Computed values

At the transition-state theory on rev-vdW-DF2//r2SCAN+rVV10 level, the reaction Ru(acac)(CO)2* + H2 → RuH(CO)2* + Hacac on TiN(111), with a full layer of O in the places of the next N, and H on one O in three, carrying the product of O-H* + Ru(acac)2(CO)2 → O-Ru(acac)(CO)2* + Hacac (1.62 nm² cell, gas at 10 Pa) (remark: not checked against measurements; the precursor's own reaction is doubtful) shows an activation energy of the reaction from the adsorbed state, from the local Arrhenius slope at 250 °C of 1.00 eV, a log10 of the rate constant from the adsorbed state in s⁻¹ at 250 °C of 0.6, a log10 of the reverse rate constant in s⁻¹ at 250 °C of 9.7 and a base-10 logarithm of the reactive sticking coefficient, 250 °C of -12.4.
According to transition-state theory on optB88-vdW//r2SCAN+rVV10, the reaction O-H* + MoOCl4 → O-MoCl4(OH)* on hydroxylated rutile SnO2(110), with 4.7 terminal OH and 4.7 bridging OH per nm² (1.29 nm² cell, gas at 10 Pa) (remark: r2SCAN+rVV10 missed its lab check on sticking probabilities; a lower, reacted state exists; includes a surface proton's move; other bonds change too; sensitive to the slab's thickness; the product can fall back, so it assumes a further step that takes 1 s; the saddle may be that of another motion; with estimated vibrations) has a log₁₀ of the net reaction rate per surface site (s⁻¹) at 150 °C, side reactions ignored of -8.1, a log₁₀ of the net reaction rate per surface site (s⁻¹) at 250 °C, side reactions ignored of -9.1, a log₁₀ of the net reaction rate per surface site (s⁻¹) at 350 °C, side reactions ignored of -9.9 and a log₁₀ of the net reaction rate per surface site (s⁻¹) at 450 °C, side reactions ignored of -10.4.